formula  symmetry  method  remark  result
ZrPt2Se6  P-3m1, no. 164  HSE06+D3(BJ)  -  incompressibility 60 GPa
CdMg5S5Se  P3m1, no. 156  r2SCAN  without LO-TO splitting  highest phonon wavenumber at q = 0 (without LO–TO splitting) 402 cm^-1